DFT results

We ran r²SCAN on UY$_2$Ca$_3$N$_6$ in C2/m and found that its V/N is 15 Å³/atom.

When CuCrTaS4 in Imma is calculated with r²SCAN, the V/N is 18 Å³/atom.